Calculated properties

Task: estimate the DFT-PBEsol result for the (100) silver metagermanate surface (space group Pmmn) (7.6 Å thick film) (remark: doubtful).
Answer: density of states N(E) averaged over approximately E_F ± 0.2 eV 0.153 states/eV per atom

Q: What does DFT-PBE give for the (101) facet of Ni-In compound NiIn2 (space group I4/mcm) (10.5 Å thick film) (remark: doubtful)?
A: The density of states N(E) averaged over approximately E_F ± 0.2 eV is 0.607 states/eV per atom.

Q: What does DFT-PBE give for the (001) surface of FeB (space group Cmcm) (8.8 Å film)?
A: The density of states N(E) averaged over approximately E_F ± 0.2 eV is 0.820 states/eV per atom, the spin polarization near the Fermi level is -52.41 % and the largest atomic spin magnetic moment is 1.793 μB.

Task: estimate the DFT-PBE result for TaAl (space group R-3m).
Answer: density of states N(E) averaged over approximately E_F ± 0.2 eV 0.634 states/eV per atom and average band velocity magnitude at E_F 4.724 10⁵ m/s

Task: estimate the DFT-PBE result for the (11-20) O3-NaTiO2 surface (7.5 Å thick film).
Answer: density of states N(E) averaged over approximately E_F ± 0.2 eV 0.413 states/eV per atom

Q: What does PBE+SOC give for the (001) tantalum monoboride surface (space group Fm-3m) (11.5 Å thick film)?
A: The density of states N(E) averaged over approximately E_F ± 0.2 eV is 0.235 states/eV per atom.

Task: estimate the DFT-r2SCAN result for the (100) rutile vanadium(IV) oxide surface (space group P4_2/mnm) (9.2 Å thick film).
Answer: density of states N(E) averaged over approximately E_F ± 0.2 eV 0.335 states/eV per atom, spin polarization near the Fermi level 100 % and largest atomic spin magnetic moment 1.137 μB

Task: estimate the DFT-r2SCAN result for the (010) facet of zirconium titanium silicide (ZrTiSi2) (space group Pmc2_1) (10.3 Å thick film).
Answer: density of states N(E) averaged over approximately E_F ± 0.2 eV 0.648 states/eV per atom

Q: What does DFT (LDA) give for WC-type MoN (space group P-6m2)?
A: The density of states N(E) averaged over approximately E_F ± 0.2 eV is 0.533 states/eV per atom and the average band velocity magnitude at E_F is 6.379 10⁵ m/s.

Q: What does PW91 give for the (100) tin antimonide surface (space group P4/mmm) (9.3 Å thick film)?
A: The density of states N(E) averaged over approximately E_F ± 0.2 eV is 0.566 states/eV per atom.

Q: What does rSCAN give for a (110)-oriented slab of molybdenum (≈9 Å thick, Mo → W substitution at the outermost Mo sites)?
A: The density of states N(E) averaged over approximately E_F ± 0.2 eV is 0.661 states/eV per atom.

Q: What does DFT-PBE give for the (110) facet of Mn-Co-Pd-Ni compound MnCoPdNi (space group Pmm2) (8.5 Å thick film)?
A: The density of states N(E) averaged over approximately E_F ± 0.2 eV is 0.926 states/eV per atom, the spin polarization near the Fermi level is -52.60 % and the largest atomic spin magnetic moment is 3.680 μB.